beta-Ga₂O₃, pair made of an Al substitutional on Ga and H in an interstitial position, charge +1, at a 6-fold site of Ga, Cs symmetry, local vibrational mode: the 2nd highest of 2, a bend or wag of H across its bond to O by RPBE at r2SCAN's lattice → harmonic wavenumber 1026 cm⁻¹
YRu2Ge2 (space group I4/mmm), r2SCAN structure by LAK → Fermi velocity averaged over the Fermi surface 5.84 ×10⁵ m/s
AlN, Mo substitutional on Al, lowest formation energy configuration for each q by DD-r2SCAN (remark: not checked against measurements) → lowest principal value of the force dipole tensor at defect charge q = -1, Fermi level at the top of the valence band (positive when it dilates the crystal) 3.8 eV, intermediate principal value of the elastic dipole tensor (positive = expansive) for charge state -1, Fermi level at the VBM 17.5 eV, elastic dipole tensor, max. principal value (q = -1, EF at VBM, > 0 for expansion) 20.3 eV
the gas-phase reaction Li(NEtMe) → Li(NHMe) + C2H4 by r2SCAN-D4//PBE0-D3(BJ) (remark: not checked against measurements) → ΔH_298K for the reaction 95.9 kJ/mol
the gas-phase dissociation TiCl3(OPh) → TiCl2(OPh) + Cl by r2SCAN-D4//ωB97X-D3(BJ) (remark: not checked against measurements) → BDE(0 K) 4.26 eV
Si, substitutional Bi, defect charge of +1 by HSE06 (partly with r2SCAN force constants) + T-matrix (remark: not checked against measurements; from a small supercell, whose images affect the defect strongly) → phonon frequency at the scattering resonance 2.1 THz
vacuum-separated HfO₂ (001) slab containing 6 cation planes and constructed from the tetragonal structure (space group P42/nmc), indices based on a 3.6 × 3.6 × 5.2 Å unit cell, -1.5% in-plane biaxial strain, no adsorbates by HSE06 on r2SCAN+rVV10 geometries (remark: not checked against measurements; the k-mesh can miss a band edge) → electron affinity from the bulk CBM, averaged over both surfaces 2.82 eV
InGaZnO₄ (space group P2/m), pair made of Ga on the Zn site and a Mg substitutional on Zn, Ga and Zn ordered in rows, charge +1, atom: O with 3 Ga at 1.86 to 2.37 Å and 1 Mg at 1.99 Å, 1.9 Å from the defect by DFT (r2SCAN) → net Bader charge on O in the ground state -1.38 e, change in O Bader charge relative to the perfect crystal -0.08 e
electron attachment to an isolated Mo(CO)₄(PF₃) molecule with dissociation into neutral Mo(CO)₄ and the PF₃⁻ anion by PBE0-D3(BJ)//ωB97X-D3(BJ) (remark: not checked against measurements) → thermochemical threshold at 0 K 1.76 eV
Ca/V co-substituted wurtzite AlN with cation-site fractions of 4.17% Ca and 2.08% V, relaxed lattice parameters and positions (zero stress), one Al₄₅Ca₂VN₄₈ SQS, no configurational averaging by r2SCAN+rVV10 → mean Bader charge on Al atoms 2.50 e, mean Bader charge on Ca atoms 1.42 e, mean Bader charge on V atoms 2.02 e, mean Bader charge on N atoms -2.44 e
GaMe3 adsorbed on amorphous Si2N2O with 1.7 NH2, 3.4 OH and 3.4 NH per nm², non-dissociative adsorption, θ = 0.85 nm⁻² by rev-vdW-DF2//r2SCAN+rVV10 (remark: not checked against measurements; one small patch, and a learned potential made the glass; the surface is metastable, as it has a lower form) → adsorption energy (negative if bound) -0.80 eV
ZrO₂ in the polar orthorhombic Pca2_1 phase, (111) film, ε_biax = +2%, homogeneous ferroelectric switching, layer-swapping path (polar to spacer, spacer to polar) by DFT-PBEsol (remark: not checked against measurements) → Ps along c (ΔP/2) 48.6 μC cm⁻²
gas-phase reaction Hf(N(CH3)2)3Cp → Hf(N(CH3)2)2Cp + N(CH3)2 by a collision-limit estimate on ωB97M-V//PBE0-D3(BJ) with Lindemann falloff (remark: not checked against measurements) → lg(k_upper / s⁻¹) at 300 °C, 100 Pa of N₂ -14.1
Cl in fcc Ir (at the Σ7 (321)[1̄11] STGB), replacing Ir, 1.21 solute atoms per nm² by LAK + Landauer transport (remark: the same calculation in r2SCAN missed its lab check on pure metals' clean boundaries; may not be converged) → excess specific resistance relative to the clean boundary -0.005 fΩ m², RA product 0.811 fΩ m², average probability of electron reflection 61.5 %, Landauer conductance per unit cross-sectional area 0.7585 ×10¹⁵ S/m²
wurtzite Al₀.₆₇Sc₀.₃₃N(0001) capacitor with short-circuited Pt(111) electrodes, 8 cation planes thick, ordered alloy with zigzag chains of the rarer cation, fcc Pt strained to fit the film, abrupt single-domain model, with 2/3 N added for each outermost cation at its top interface, polarized away from the top interface by RPBE on r2SCAN+rVV10 geometries (remark: the same calculation in HSE06 missed its lab check; an electrode reconstructed) → n-type Schottky barrier with polarisation pointing away from the interface 2.09 eV, Schottky barrier for electrons ΦBn (P toward the contact) 1.90 eV, depth of the valence-band maximum below the electrode Fermi level (P away from the interface) 0.84 eV, hole injection barrier at the electrode to which the polarization points 1.02 eV
single Ru adatom on freestanding monolayer graphene with a divacancy edged by 4 alternating N and O dopants by RPBE on r2SCAN+rVV10 geometries (remark: the same calculation in r2SCAN+rVV10 missed its lab check) → −ΔE_ads at the most stable site, relative to the free atom 3.16 eV, ΔE_min (ref. adatom on pristine sheet) -2.25 eV
the gas-phase dissociative electron attachment e⁻ + MeN=CH2 → CH2NCH2⁻ + H, parent molecule: N-methylmethanimine by B2GP-PLYP-D3(BJ)//ωB97X-D3(BJ) (remark: not checked against measurements) → thermochemical threshold at 0 K 3.09 eV
ferroelectric orthorhombic (Pca2_1) ZrO₂ with 1.56% uncompensated oxygen vacancies (per O site), monodomain (111) film under +2% biaxial epitaxial strain, Zr₃₂O₆₃ cell, long axis along 1, polarization (relative to fluorite) along 3 by r2SCAN+rVV10 (remark: not checked against measurements) → stiffness tensor element c44 81 GPa, stiffness tensor element c55 70 GPa, stiffness tensor element c66 108 GPa
Al(C2H5)F2 adsorbed on Al-terminated γ-TiAl(110) by optB88-vdW//rev-vdW-DF2 (remark: the same calculation in rev-vdW-DF2 missed its lab check) → adsorption energy E_ads (negative = bound) -2.01 eV, formation energy relative to Al(s), CH₄(g), HF(g) and H₂(g) -3.56 eV
third saddle point along the reaction path for Ga–Sb bond rupture by H₃PO₄ in water-solvated Ga(OH)₂(H₂O)-SbH₂ (cluster model for GaSb), 3 further explicit waters, etchant at 1 mol/L, a path on which the metal first binds the new group; at this point: Ga-Sb breaks by ωB97M-V/SMD//B3LYP-D4 → Ga(central)–Sb(leaving) Wiberg index 0.34, IAO partial charge of the central Ga 1.26 e, IAO charge on the leaving Sb 0.47 e
H₂ adsorbed on hydroxylated rutile SnO₂(110), with 4.7 terminal OH and 4.7 bridging OH per nm², non-dissociative adsorption, θ = 0.78 nm⁻² by rev-vdW-DF2//r2SCAN+rVV10 (remark: not checked against measurements; depends on the slab's thickness) → adsorption energy (negative if bound) -0.06 eV
amorphous Al2O3 with 7.2 OH per nm², Cl atom (bonded to Al; accepting 2 H bonds from O) of intact adsorbed AlMe2Cl, coverage 0.90 per nm² by r2SCAN on r2SCAN+rVV10 geometries (remark: one small patch, and a learned potential made the glass; the surface is metastable, as it has a lower form; a bond of the surface opens) → net Bader charge of the chlorine atom in the ground state -0.82 e, net Bader charge of the core-ionized chlorine atom, core-hole charge included -0.02 e, number of electrons gained by the adsorbate on core-hole formation from Bader analysis, which overestimates the charge transfer 0.11
gaseous PI3⁻, doublet, anion of: phosphorus triiodide by ωB97X-D3(BJ) → shortest distance from the central phosphorus atom to a ligand iodine atom 2.434 angstrom, longest centre–ligand distance r_max(P–I) 2.664 angstrom, θ_min(I–P–I) 97 deg, maximum bond angle θ(I-P-I) 144 deg
ZnSe (space group F4̄3m), slip by 1/2[110] on the (001) plane, interplanar spacing 1.42 Å at the slip plane by DFT (r2SCAN) → magnitude of the slip vector 4.007 angstrom
amorphous Si₃N₄ with 4.3×10¹⁴ cm⁻² NH₂ and 4.3×10¹⁴ cm⁻² NH, reaction [C5H7O2]* + HfCp(NMe2)3 → NMe2* + [C5H7O2]Hf(C5H5)(NMe2)2 (HfCp(NMe2)3 = (cyclopentadienyl)tris(dimethylamido)hafnium) at a full inhibitor layer of acetylacetone (enol) (bound by Hacac + NH2* → C5H7O2* + NH3; 3.4 per nm²), less one molecule per cell,, supercell area of 1.16 nm² by ωB97M-V//r2SCAN+rVV10 (remark: not checked against measurements; from a constrained structure, not a true saddle; its edge-sharing tetrahedra may be unusually reactive; one patch of a glass that a learned potential made; the slab has a lower form) → transition-state energy referenced to the reactants at infinite separation 3.31 eV, ETS − EIS, with the adsorbed state as initial state (IS) 4.37 eV
gas-phase reaction Zr(OMe)3(OEt) → ZrH(OMe)3 + MeCHO by r2SCAN-D4//ωB97M-V (remark: not checked against measurements; the saddle lies below the separated products) → single-step enthalpy barrier at 298 K 194.2 kJ/mol
RuAl (space group Pm3̄m), Ni diffusing by the vacancy mechanism, Al sublattice, paired with V_Al, rich limits at the elemental references or the onset of spontaneous vacancy formation, other compounds not considered by PBEsol on r2SCAN geometries (remark: the same calculation in r2SCAN missed its lab check; a lower, disordered structure isn't counted; an upper bound; the vacancy wasn't relaxed in its final electronic state; diffusion in real samples may be far faster) → activation energy of diffusion with equilibrium vacancies, Ru-rich 5.71 eV, activation energy of diffusion with equilibrium vacancies, Al-rich 6.96 eV
[Ir(NH₃)₃(H₂O)₃]^3+ + NH₃ <=> [Ir(NH₃)₄(H₂O)₂]^3+ + H₂O (aqueous) by PBE0-D3(BJ)/SMD//B3LYP-D4 with no outer waters (remark: the same calculation in ωB97M-V/SMD missed its lab check; the method's mean absolute error on like measurements is 8.8 log units) → log10 of the complex formation constant at 25 °C 12.8
one P-for-Si substitution 1.9 Å deep in TaSi₂(101̄2) with Si termination by rev-vdW-DF2 (remark: this method missed its lab check on pure metals) → P-on-Si defect formation energy E_f (chemical potentials: gas-phase PH₃ − 3/2 H₂ for P, elemental solid for Si) -0.65 eV, segregation energy E_seg with respect to the same type of site at a depth of 4.2 Å (negative if this site is favoured) -0.22 eV
A15 Mo₃Pt, DFT-r2SCAN optimised crystal structure by r2SCAN + Boltzmann transport with a constant relaxation time (remark: this method missed its lab check on Hall coefficients for a constant mean free path; the lattice has imaginary phonons at 295 K in one or more functionals) → initial slope dρ_H/dB of the ordinary Hall resistivity at 295 K (negative if electron-like) -1.58 ×10⁻¹⁰ m³/C
gas-phase ion-pair formation e⁻ + AlMe2(AsH3) → AlMe(AsH3)⁺ + CH3⁻ + e⁻ by PBE0-D3(BJ)//ωB97X-D3(BJ) (remark: not checked against measurements) → thermochemical threshold at 0 K 8.87 eV
breaking of the Ga-As bond in a cluster model of GaAs, Ga(OH)₂(H₂O)-AsH₂, on reaction with OH⁻ in the aqueous phase, microsolvated by 3 additional H2O, c(etchant) = 1 mol/L, bond hydrolysis by LC-ωPBE-D3(BJ)/SMD//B3LYP-D4 (remark: this method missed its lab check; the change with temperature is unreliable; the metal has fewer neighbors than in many solids, so may react far more easily than its film; the metal may hold too few waters; ωB97M-V's barriers on metals are below measured ones) → log10 of the Eyring rate constant per bond (s⁻¹) at 80 °C and 1 M etchant 0.2